Simulation summary

W2O2I7Br in P1
functional: HISS+SOC
remark: doubtful: it includes the strain energy of another functional's geometry
mixing enthalpy with respect to I4 WOBr4 and I4 WOI4: 0.551 meV/atom